We ran r2SCAN+U on Sr2Co2O5 (#55) and found that its enthalpy of formation is -2.1 eV/atom.
When BaMnSi2O6 (#31) is calculated with r2SCAN+U, the net magnetic moment μ is 0.0 Bohr magnetons per atom.
We ran r2SCAN+rVV10 on 2H-WTe2 (#194) and found that its layer exfoliation energy is 23.0 meV Å⁻².
We ran r2SCANh on BaBe2N2 (#140) and found that its enthalpy of formation is -1.2 eV/atom.
When HfIr2Sn2Sb (P3m1) is calculated with r2SCAN, the volume per atom is 21 Å³/atom.
When TlVCl2F (#63) is calculated with r2SCAN+rVV10, the enthalpy of formation is -1.9 eV/atom.
When KLa(CO3)2 (#122) is calculated with HSE06, the calculated band gap E_g is 6.6 eV.
When Li7Mn3O3F7 (#123) is calculated with r2SCAN+U, the density is 3.52 g/cm³ and the decomposition energy ΔE_d (compound minus competing phases) is 42 meV per atom.
When Mg6CoNi2 (#21) is calculated with PBE, the volume per atom is 17 Å³/atom.
We ran r2SCAN+U+rVV10 on AlMo(OH)6 (R3) and found that its density is 3.47 g/cm³ and its decomposition energy ΔE_d (compound minus competing phases) is 15 meV per atom.
We ran r2SCAN+U on Cs2Mn2V3O11 (#8) and found that its enthalpy of formation is -2.3 eV/atom.
When Bi2O2(NO2)Cl (#35) is calculated with r2SCAN, the density is 6.90 g/cm³, the decomposition energy ΔE_d (compound minus competing phases) is 127 meV per atom and the atomization energy per atom is 3.66 eV/atom.
We ran r2SCAN+rVV10 on K2Mn3SnAs4 (#8) and found that its net magnetic moment μ is 0.0 Bohr magnetons per atom.
When Ag2TeS3 (Cc) is calculated with r2SCAN+rVV10, the calculated band gap E_g is 1.3 eV.
We ran PBE on Re3P (#63) and found that its calculated band gap E_g is 0.0 eV.
When NaFe(TeO3)(OH)2 (Ima2) is calculated with r2SCAN+U, the volume per atom is 12 Å³/atom.
We ran PBE on Ti2ZnO (#194) and found that its shear modulus G is 77 GPa and its Young's modulus E is 196 GPa.
When LiRuGe (#139) is calculated with r2SCAN, the volume per atom is 16 Å³/atom.
We ran r2SCAN on Sr2Ca3Lu4O11 (#12) and found that its density is 6.90 g/cm³, its decomposition energy ΔE_d (compound minus competing phases) is 26 meV per atom and its atomization energy per atom is 6.40 eV/atom.
We ran r2SCAN on ThMn2GaGe (#107) and found that its enthalpy of formation is -0.5 eV/atom.
When Pt3B2 (#194) (spin polarisation off) is calculated with r2SCAN, the density is 16.40 g/cm³, the atomization energy per atom is 6.08 eV/atom and the density of states at the Fermi energy is 0.14 per eV per atom.
When Sr3Cu2Zn2P4 (#164) is calculated with HSE06, the calculated band gap E_g is 0.6 eV.
We ran HSE06 on Rb2Tl8S5 (C2/m) and found that its calculated smallest direct band-gap energy E_g,dir is 1.21 eV.
When Ba8PbGe3 (Pm) is calculated with HSE06, the calculated band gap E_g is 0.3 eV.
We ran r2SCAN+U on K2Fe6O9 (P-1) and found that its density is 4.04 g/cm³ and its decomposition energy ΔE_d (compound minus competing phases) is 52 meV per atom.
We ran HSE06+D3 on WO2F2 (Pmc21) and found that its calculated band gap E_g is 4.0 eV.
When KFeF3 (#140) is calculated with r2SCAN, the calculated smallest direct band-gap energy E_g,dir is 1.36 eV.
When HgCr2F6 (#227) is calculated with r2SCAN+U, the enthalpy of formation is -2.7 eV/atom.
We ran r2SCAN+U on Al7CrO10(OH)4 (#1) and found that its net magnetic moment μ is 0.0 Bohr magnetons per atom.
We ran r2SCAN+rVV10 on Cs2Te2 (#55) and found that its net magnetic moment μ is 0.0 Bohr magnetons per atom.
We ran r2SCAN+rVV10 on VPSe3 (R-3) and found that its calculated band gap E_g is 1.2 eV.
When Mn2Co2C (#123) is calculated with PBE, the maximum atomic magnetic moment μ_max is 3.59 μ_B, the volume magnetization μ_0M is 0.55 T, the abs((N_↑ − N_↓)/(N_↑ + N_↓)) at E_F is 9 % and the energy of the lowest non-ferromagnetic order relative to the ferromagnetic state is -140 meV per magnetic atom.